Calculated properties

* polar Pca2₁ ZrO2 with cation-site fractions of 12.5% In and 12.5% Ta, unstressed, a single quasi-random Zr24In4Ta4O64 supercell, uniform P reversal in which polar and spacer layers trade places: r2SCAN+rVV10 (remark: not checked against measurements) energy of the reversed state relative to the start, with the dopants left in place 0.0 meV per formula unit, spontaneous polarization (half the charge switched along c) 53.2 μC/cm²
* Rh_4/SiO2(101) (α-cristobalite, 2.4 OSiMe3 nm⁻², 2.4 OH nm⁻²), most stable configuration found, no reaction with the surface: r2SCAN+rVV10 (remark: this method missed its lab check; may include a change of the surface itself; an atom lies within the surface; rests on an intact structure that is metastable against reacting with the surface) energy per atom relative to the bulk metal 2.85 eV, binding energy per atom against free atoms (positive if bound) 2.94 eV, energy to split into adsorbed clusters of 2 and 2 atoms 2.97 eV
* H–Si(100)(2×1) with one Si–H bond per dimer atom, Ga atom (in C2H6Ga; bonded to 2 C, and to Si of the surface) of reacted GaMe3 (split into C2H6Ga (on Si) and CH3 (on Si)), surface concentration Γ = 0.85 nm⁻²: r2SCAN+rVV10 (remark: other products may be lower) shortest bond length Ga-C 1.96 Å, longest bond length Ga-C 1.97 Å, bond length Ga-Si (to the surface) 2.41 Å, height above the adsorbate-free surface's top heavy atom 2.5 Å
* RuAl [Pm-3m], Li migration by the vacancy mechanism, on Al's site, paired with a vacancy of Al: PBEsol on r2SCAN geometries (remark: not checked against measurements; a structure wasn't relaxed in its final electronic state; the vacancy wasn't relaxed in its final electronic state) solute-vacancy binding energy (positive if they attract) 0.28 eV
* decomposition of adsorbed CH2CCH to adsorbed CH2C and adsorbed CH on the Ir(111) surface: RPBE//rev-vdW-DF2 activation barrier from the adsorbed reactant 0.81 eV
* surface reaction B2(ads) → 2 B(ads) on Si-terminated IrSi(011) (lattice constants b < a < c): optB88-vdW//rev-vdW-DF2 (remark: the same calculation in rev-vdW-DF2 missed its lab check) activation barrier from the adsorbed reactant 1.25 eV
* clean Ru(0001), C atom (in C14H16Ru; bonded to 2 C and Ru, and to 2 Ru of the surface) of reacted Ru(EtCp)2 (split into C14H16Ru (on Ru) and 2 × H (on Ru)), surface concentration Γ = 0.99 nm⁻²: PBEsol ΔSCF on r2SCAN+rVV10 geometries (remark: not checked against measurements; other products may be lower) core-level C 1s binding-energy shift (relative to C bonded to H, 2 C and Ru in gaseous Ru(EtCp)2, 1.43, 1.43 and 2.18 Å from its heavy neighbours, after adding the adsorbate-free surface's work function) -0.34 eV
* gas-phase reaction AlCl2(NHMe) → AlHCl2 + HN=CH2: transition-state theory on ωB97M(2)//PBE0-D3(BJ) (remark: not checked against measurements; the saddle lies below the separated products) log10 of the high-pressure rate constant in s⁻¹ (200 °C) -6.6, log10 of the high-pressure rate constant in s⁻¹ (300 °C) -3.2, log10 of the high-pressure rate constant in s⁻¹ (400 °C) -0.8
* diamond-cubic Ge [#227], monovacancy, total spin moment of 1 μB in the -3 charge state and 0 μB in the -4 charge state: HISS + one-dimensional multiphonon theory with HSE06 coupling (remark: depends on where the coupling is taken; such values missed their lab check badly, and real capture can be far faster) direct multiphonon capture cross-section at 300 K (electron capture at charge -3) 8.9e-18 cm²
* gas-phase ion-pair formation e⁻ + GaMe2(NHtBu) → GaMe(NHtBu)⁺ + CH3⁻ + e⁻: PBE0-D3(BJ)//ωB97X-D3(BJ) (remark: not checked against measurements) thermochemical threshold energy at 0 K 9.04 eV
* transition state of the gas-phase ligand metathesis of RhCl3 with Al(C2H5)3 yielding Rh(C2H5)Cl2 and Al(C2H5)2Cl, step 2 of the 2-step singlet mechanism: ωB97X-D3(BJ) Al-Cl distance (bond that the reaction forms) 2.12 Å, Al-Cl Mayer bond order (bond that the reaction forms) 1.09
* amorphous In-Zn oxide (In:Zn = 1:5), H atom (neighbours Zn at 1.71 Å (which has 3 O), Zn at 1.72 Å (4 O); nearest O at 2.35 and 2.70 Å) at an O vacancy holding two H (charge +1; as two H on metals; the missing O was bonded to 4 Zn; nearest metals Zn at 1.8 Å, Zn at 1.9 Å, Zn at 2.3 Å, Zn at 2.4 Å and Zn at 3.1 Å): r²SCAN (remark: a learned potential made the glass; the structure isn't a minimum in HSE06; this form is never the stable one in HSE06) isotropic ¹H hyperfine coupling 463 MHz, principal ¹H hyperfine value (smallest in size) 462 MHz, principal ¹H hyperfine value (middle in size) 462 MHz, principal ¹H hyperfine value (largest in size) 466 MHz
* clean Cu(111), ordered monolayer of the thiol C12H26S (R-SH → RS* + ½ H2, R = dodecyl), surface density 4.55 molecules per nm², 1 in each cell: optB88-vdW on rev-vdW-DF2 geometries (remark: this kind of calculation missed its lab check; without the metal adatoms that real thiolates bind; such changes were mostly too negative; noisy by about 0.05 eV) change in work function on coating -1.00 eV
* Si0.75Ge0.25 (001) 2x1, clean, fully strained to Si, in-plane strain −1.0%, reaction C (adatom) + Si (top layer) → C (top layer) + Si (adatom) (an adatom's exchange into the top layer), periodic surface cell, 2.36 nm²: RPBE//r2SCAN+rVV10 (remark: not checked against measurements; one random arrangement of the alloy) reaction energy -0.23 eV
* one Sn atom filling a single Co vacancy 0.2 Å beneath the Al/Co-terminated (110) facet of CoAl, Sn moves off-site on relaxation: RPBE on rescaled rev-vdW-DF2 geometries (remark: the same calculation in rev-vdW-DF2 missed its lab check on pure metals; metastable, as the impurity lies lower away from the site) substitution energy (Sn taken from solid α-Sn, Co returned to ferromagnetic solid Co) 0.08 eV, segregation energy (from the like site 4.1 Å deep, negative if this site is favored) -3.81 eV
* 4-layer stack of H-MoTe2 in AbA CaC BcB CbC stacking, stacking notation starts at the bottom, capitals mark anions: rev-vdW-DF2 (remark: not checked against measurements) lattice constant (fixed at the lone layer's) 3.523 Å, interlayer binding energy (per interface) 23.21 meV/Å², electrostatic potential step (vacuum above minus below) 116.8 mV, out-of-plane 2D polarization (positive upward) 1.034 pC/m